Computed values

| crystal | system | method | remark | result |
|---|---|---|---|---|
| Cu impurity at the hcp Ru (10-13)[1-210] symmetric tilt GB | substituting for Ru, 2.25 solute atoms per nm² | DFT-r2SCAN | - | shortest Cu-Ru distance 2.50 Å; Bader charge of the Cu solute 0.06 e; expansion normal to the boundary, relative to the clean one -0.02 Å |
| Σ3 (111)[1-10] symmetric tilt grain boundary of CsCl-structured RuAl with substitutional Cu on Ru sites | 3.24 solute atoms per nm² | DFT-r2SCAN | the solute's site lies off the boundary plane | shortest Cu-Ru distance 2.45 Å; shortest Cu-Al distance 2.47 Å; Bader charge of the Cu solute -0.97 e; expansion normal to the boundary, relative to the clean one -0.02 Å |